G0W0@ωB97X-D3(BJ)//ωB97X-D3(BJ) run on gaseous Rh(iPr-amd)(CO), name: carbonyl(N,N'-diisopropylacetamidinato)rhodium (remark: not checked against measurements) finished: binding energy of occupied level 7 counted down from the HOMO, degenerate levels counted once = 11.2 eV, binding energy of occupied level 8 counted down from the HOMO, degenerate levels counted once = 11.6 eV, binding energy of occupied level 9 counted down from the HOMO, degenerate levels counted once = 12.3 eV, binding energy of occupied level 10 counted down from the HOMO, degenerate levels counted once = 12.5 eV, binding energy of occupied level 11 counted down from the HOMO, degenerate levels counted once = 12.8 eV, binding energy of occupied level 12 counted down from the HOMO, degenerate levels counted once = 12.9 eV
r²SCAN+rVV10 run on Nb/Ag(100), single adatom at a close-packed step (remark: this method missed its lab check on barriers; the adatom is metastable, as it's lower once it enters or rearranges the surface) finished: E_a for hopping on the upper terrace = 0.601 eV, hop barrier for an adatom attached at the step's foot, moving along the step = 0.341 eV, descent saddle-point energy for the hop mechanism, relative to the upper-edge adsorption site = 1.017 eV, step-edge (Ehrlich–Schwoebel) barrier for interlayer hopping, descent saddle minus terrace saddle = 0.465 eV, E_a for step descent by exchange (initial state at the upper step edge) = 0.355 eV, E_ES (exchange), descent saddle relative to terrace saddle = -0.196 eV
r²SCAN+rVV10 run on a single Nb adatom on Mo(211) (remark: this method missed its lab check on barriers; the program warned about an electronic state; the slab's magnetism may be an artefact) finished: hopping diffusion barrier along the second easiest direction = 2.486 eV
r²SCAN run on the W vacancy on Si/W-terminated C11b WSi2(103), ideal cut (remark: not checked against measurements; a lower path may exist; may not be converged with the cell's size; uses lower magnetic states in which it wasn't relaxed; this ideal face wouldn't be stable in equilibrium) finished: Vineyard pre-exponential factor of the jump rate along [010] = 5.4 THz, magnitude of the imaginary frequency at the saddle point, along [010] = 2.1 THz
RPBE run on hexagonal TiSi2 (titanium disilicide) (space group P6222), C40, [01-10](0001) shear, all other σ_ij = 0 finished: true (Cauchy) shear stress when sheared by 1.4% = 1.25 GPa, true (Cauchy) shear stress when sheared by 3.5% = 3.10 GPa, true (Cauchy) shear stress when sheared by 7% = 6.04 GPa, true (Cauchy) shear stress when sheared by 10.5% = 8.57 GPa, true (Cauchy) shear stress when sheared by 14% = 10.4 GPa, true (Cauchy) shear stress when sheared by 17.5% = 11.5 GPa
LDA run on wurtzite ZnO with Cd on 8.33% of the cation sites, (0001) film at -2% biaxial strain, one quasi-random Zn44Cd4O48 cell, single domain (remark: not checked against measurements) finished: piezoelectric stress constant e33 = 1.13 C/m2, piezoelectric stress constant e31 = -0.84 C/m2, piezoelectric stress constant e15 = -0.63 C/m2, piezoelectric modulus e31,f of a laterally clamped film = -1.40 C/m2
r²SCAN+rVV10 run on LaCl3 (10-10), reaction La* + Cl* + CH3SH(g) → La(SCH3)* + HCl(g) at a top La atom (originally bonded to 8 Cl), 1.96 nm² supercell (remark: not checked against measurements) finished: ΔE_rxn for the ligand-uptake step = 0.43 eV
r²SCAN run on amorphous InGaZnO_x (In/Ga/Zn molar ratio 10/1/1), H atom (of a hydroxyl; nearest O at 0.983 and 1.89 Å; its O has In at 2.25 Å (which has 6 O), In at 2.27 Å (6 O), In at 2.28 Å (6 O)) at interstitial H (charge +1; as a hydroxyl; nearest metals In at 2.8 Å, In at 2.9 Å, In at 2.9 Å, In at 3.0 Å and In at 3.0 Å) (remark: such values missed their lab check, which had only other elements; a learned potential made the glass; includes a lasting rearrangement of the glass) finished: ²H C_Q = 0.242 MHz, quadrupole asymmetry parameter η = 0.00
r²SCAN ΔSCF on r²SCAN+rVV10 geometries run on HfO2(-111) (monoclinic, hydroxylated, 2.3 terminal OH nm⁻² + 2.3 bridging OH nm⁻²), N atom (bonded to 2 C and Al, and to Hf of the surface; one of 2 alike) of intact adsorbed Al(NMe2)3, coverage = 0.76/nm2 (remark: its lab check passed, but had no case like this) finished: N 1s core-level binding energy (CLBE, from the surface's pre-adsorption vacuum level, aligned to one measured peak) = 402.95 eV
RPBE//rev-vdW-DF2 run on decomposition of SiCl2F2* to SiCl2F* + F* on Ru/Si-terminated RuSi(110) in the CsCl structure type, preloaded with 12.3 F/nm², supercell area of 0.97 nm² (remark: the layer has a lower arrangement that the search missed; the surface itself rearranges; counts from the reactant's rearranged layer; may include a further rebuilding of the surface; only an estimate, as no saddle converged) finished: E_a,app (from the gas-phase reactant) = 3.62 eV, difference in gas-referenced transition-state energy between the covered and clean surfaces (covered − clean) = 2.14 eV
optB88-vdW//rev-vdW-DF2 run on SiH3Cl on Si-terminated tetragonal MoSi2(112) with 4.0 N(CH3)2 nm⁻² preadsorbed, supercell area of 1.24 nm² (remark: the same calculation in rev-vdW-DF2 missed its lab check on clean surfaces) finished: adsorbate binding energy (negative = attractive) = -0.42 eV, ΔE_ads relative to the clean surface (positive = weaker adsorption) = -0.02 eV
HSE06 ΔSCF on r²SCAN+rVV10 geometries run on dried amorphous SiO2, with strained, exposed Si and 1.4 free OH per nm², C atom (in C9H24N3Zr; bonded to 3 H and N; C-N 1.44 Å; one of 2 alike) of reacted Zr(NEtMe)4 (split into C9H24N3Zr (on O and Si) and C3H8N (on Si)), coverage 0.69 per nm² (remark: not checked against measurements; one small patch, and a learned potential made the glass; the surface is metastable, as it has a lower form; other products may be lower) finished: C 1s BE shift relative to the average over 4 C atoms with 3 H and one N neighbor in free Zr(NEtMe)4 molecules = 0.11 eV
PBEsol on HSE06 geometries run on cubic BN (boron nitride) (space group F-43m), Ti(B), charge 0, spin 1/2, about D2d symmetry, nucleus: B with 4 N at 1.52 to 1.58 Å, 2.62 Å from the atom with the most spin, mean of 8 alike finished: isotropic component of the boron-11 hyperfine interaction = 13.1 MHz, dipolar hyperfine coupling T of ¹¹B (A∥ = a_iso + 2T) = 1.34 MHz, C_Q(¹¹B) = 0.38 MHz, spin-up minus spin-down electron count in the atom's Voronoi cell = 0.009 electrons
PBE0-D3(BJ) on r²SCAN+rVV10 geometries run on amorphous LaAlO3, reaction La-O + H2 → La-H + H-O of one molecule with one La-O bond, at one 2.4 Å bond picked for a low transition state, with the attacked La bonded to 7 O, and the leaving O to 1 Al and 2 La at angles of 102° and 125° to the bond (remark: the same calculation in r2SCAN+rVV10 missed its lab check on reaction energies; a learned potential made the glass; other bonds change too; the search is unsure in glasses with a metal) finished: reaction energy ΔE referenced to the isolated molecule and the bare glass, negative if favorable = -0.03 eV
r²SCAN with half a core hole run on amorphous In-Ga mixed oxide with a molar In-to-Ga ratio of 1:5, O atom (of a hydroxyl; neighbours Ga at 1.89 Å (which has 4 O), Ga at 2.00 Å (5 O); H at 0.967 Å; 0.97 Å from the defect) at interstitial H (charge +1; as a hydroxyl; nearest metals Ga at 2.5 Å, Ga at 2.5 Å, Ga at 2.7 Å, Ga at 2.8 Å and Ga at 3.1 Å), 1 eV smearing, energy calibration from the experimental ZnO peak position (remark: such values missed their lab check; a learned potential made the glass) finished: photon energy at which the O K-edge absorption cross section first reaches 0.25 Mb = 534.64 eV, center of gravity of the O K-edge absorption from 528 to 548 eV = 540.67 eV, 1st peak energy in O K-XANES (of 3 peaks) = 537.9 eV, energy position of oxygen K-edge XANES peak 2 of 3 = 540.5 eV, O K-edge absorption peak energy (3rd of 3 peaks) = 543.0 eV
r²SCAN run on 2H-WSe2 (space group P63/mmc), Ta on W's site next to interstitial H, 2H polytype, at the measured lattice, charge 0, C2v symmetry, local vibrational mode: the highest of 3 finished: KE(defect H)/KE(mode) = 1, angle between the c axis and the displacement of the defect H atom = 90 degrees
HISS run on interstitial H in amorphous In-Sn oxide (In:Sn = 9:1), 153-atom sample no. 6 (remark: a learned potential made the glass; the activation energy is too high, to judge by measurements on In-Ga-Zn oxides) finished: minimax barrier for long-range diffusion starting at the lowest-energy site, charge state +1 = 1.66 eV
r²SCAN ΔSCF on HSE06 geometries run on Al2O3 (amorphous) on Ga2O3(-201) (β phase), O atom (bonded to 3 Al at 1.71 to 1.95 Å; 2.1 Å from the defect's centre; 0.9 Å into the amorphous Al2O3 from the interface) at an O vacancy (charge +2; 1.9 Å into the amorphous Al2O3 from the interface) in a stack (remark: atoms' shifts narrowly missed their lab check; one small model of the interface; the glass has partly ordered; includes this model's interface dipole) finished: O 1s core-level shift relative to the mean line in defect-free β-Ga2O3 = 0.86 eV
LAK on r²SCAN geometries run on amorphous In-Zn mixed oxide with a molar In-to-Zn ratio of 1:2, O atom (bonded to 4 In; 3.35 Å from the defect) at an O vacancy holding two H (charge +2; as one H on metal and a hydroxyl; the missing O was bonded to 1 In and 3 Zn; nearest metals Zn at 1.7 Å, In at 1.9 Å, Zn at 2.2 Å, Zn at 2.7 Å and In at 3.3 Å) (remark: such values missed their lab check; a learned potential made the glass) finished: oxygen-17 quadrupolar coupling C_Q = -2.68 MHz
r²SCAN run on a-InGaZnO4 cooled at a rate of 3 × 10¹² K/s, In atom (bonded to 5 O; 2.68 Å from the defect) at interstitial H (charge +1; as a hydroxyl; nearest metals Ga at 2.2 Å, Zn at 2.4 Å, Zn at 2.4 Å, Zn at 2.5 Å and In at 2.7 Å) (remark: not checked against measurements; a learned potential made the glass; without the cell's charged background, about 0.2 eV higher per unit of positive charge; with the core hole its sign may differ) finished: initial-state In 1s core-level binding energy shift relative to the In average in the defect-free film = 0.47 eV, defect-induced initial-state shift in the In 1s binding energy of the same atom = 0.14 eV
r²SCAN-D4/SMD//B3LYP-D4 run on In–O bond cleavage in InF2(H2O)-OIn(OH)2(H2O) (a cluster model of In2O3) by HF together with H3O⁺ in aqueous solution, reactants plus 3 explicit H2O, preformed etchant complex conc. 1 M, incoming group attaches to the metal first (remark: this method missed its lab check; includes the metal's uptake of water; the metal may hold too few waters; forms with a further bridge, which can be much lower, were left out) finished: ΔG of the product complex vs. separated reactants (25 °C) = -137.0 kJ mol⁻¹
PBE0-D3(BJ)/SMD//B3LYP-D4 run on the aqueous cleavage of the Ge-Ge bond of Ge(GeH3)(OH)2-GeH3 (a cluster model of germanium) by HF, 2 further explicit waters, etchant at 1 mol/L, direct path with no adduct (remark: this method missed its lab check; the change with temperature is unreliable; ωB97M-V's barriers for Ge and SiGe are far above those from measured etch rates) finished: log10 of the reaction rate per bond in 1/s from the Eyring equation at 80 °C with 1 M etchant = -9.2
LC-ωPBE-D3(BJ)/SMD//B3LYP-D4 run on W–N bond scission by H3PO4(aq) in the WO2(OH)-NHWO2OH cluster model of an oxidized W nitride surface, pathway with the entering group first bound to the metal, at 1 M etchant with 3 more explicit waters (remark: this method missed its lab check; the vibrations don't confirm a saddle; includes the metal's uptake of water; the metal may hold too few waters; forms with a further bridge, which can be much lower, were left out) finished: G_rel of the 3rd TS (W-N bond-breaking step, T = 25 °C, zero at isolated reactants) = -42.6 kJ mol⁻¹
ωB97X-D3(BJ) run on vapor-phase conversion of TaH3F2 and BH3 into TaH4F and BH2F by exchange of ligands finished: entropy of reaction at 298 K and 1 bar = 28.4 J/(mol K), ZPE correction to ΔH_rxn = -3.4 kJ mol⁻¹
HSE run on α-alumina (space group R-3c), Mg(Al)–C(Al) complex, charge +1, spin 1/2, about C1 symmetry, nucleus: Al with 6 O at 1.82 to 1.99 Å, 1.82 Å from the atom with the most spin (remark: the isotropic part lacks core polarization) finished: ²⁷Al principal hyperfine constant A_ii (smallest in magnitude) = -24.8 MHz, aluminum-27 A-tensor principal value ranked second by magnitude = -28.5 MHz, largest-magnitude principal component of A(²⁷Al) = -29.4 MHz
GGA-PBEsol run on SH/H-terminated Ge(100)-(2×1) (one of each per dimer, all SH on the same side of the dimer row), band of the rock of CH3 bonded to N (the 2nd highest in wavenumber of 3 such; 3 modes per cell) at the reacting site after the step S-H* + Hf(NMe2)4 → S-Hf(NMe2)3* + HNMe2, 1.3 nm² surface cell (remark: not checked against measurements; the product may have lower forms; rough, from few k-points) finished: in-plane IR intensity per cell (x + y) = 5.9 km/mol
ωB97M-V//ωB97X-D3(BJ) run on vapor-phase conversion of InF3 and SnCl4 into InClF2 and SnCl3F by exchange of ligands (remark: not checked against measurements) finished: Δ_rH(298 K) = -30.2 kJ mol⁻¹, Gibbs free energy of the products relative to the reactants at 100 °C and 1 bar = -37.9 kJ mol⁻¹, Gibbs free energy of the products relative to the reactants at 200 °C and 1 bar = -40.0 kJ mol⁻¹, Gibbs free energy of the products relative to the reactants at 300 °C and 1 bar = -42.1 kJ mol⁻¹, Gibbs free energy of the products relative to the reactants at 400 °C and 1 bar = -44.3 kJ mol⁻¹
rev-vdW-DF2 run on Zr(CH3) on the Al-terminated (110) surface of D0₂₃ ZrAl3 (remark: this method missed its lab check) finished: E_f [reference phases: Zr(s), CH4(g), H2(g)] = 0.47 eV
B2GP-PLYP-D3(BJ)//ωB97X-D3(BJ) run on gas-phase dissociative electron attachment e⁻ + NbF4(NHtBu) → NbF4⁻ + NHtBu (remark: not checked against measurements) finished: 0 K thermochemical limit for the reaction = 1.89 eV
r²SCAN run on polar orthorhombic (Pca21) HfO2 with Gd on 12.5% of the cation sites and compensating vacancies on 3.12% of the O sites, clamped to the polar phase's (001) plane at -2% biaxial strain, in its own lowest orientation, one quasi-random Hf28Gd4O62 cell (remark: not checked against measurements) finished: smallest pseudocubic lattice constant = 4.976 Å, pseudocubic lattice parameter b_pc, with a_pc ≤ b_pc ≤ c_pc = 5.168 Å, longest pseudocubic lattice parameter = 5.310 Å
r²SCAN run on noncentrosymmetric orthorhombic Pca2₁ polymorph of Hf0.5Zr0.5O2, epitaxial constraint: polar phase (011), biaxial strain +3%, orientation of lowest energy for this phase, 1 SQS, Hf16Zr16O64 (remark: not checked against measurements) finished: energy above the polar Pca2_1 film = 0.0 meV per formula unit
HSE run on near-interface H interstitial in the m-ZrO2(001)/a-SiO2 stack, depth of 6.8 Å in amorphous SiO2 from interface 2, 1 O neighbor(s) in charge state +1, 1 Si neighbor(s) in charge state -1 (remark: one site in one model; its depth differs with its charge; this method missed its lab check) finished: (+1/-1) charge transition level above the VBM of monoclinic ZrO2 = 4.32 eV, (+1/-1) trap depth below the conduction band of monoclinic ZrO2 (E_C − E_T) = 0.89 eV, +1/-1 trap level above the valence band edge of amorphous SiO2 = 4.92 eV, energy from the +1/-1 transition level up to the amorphous SiO2 CBM = 2.55 eV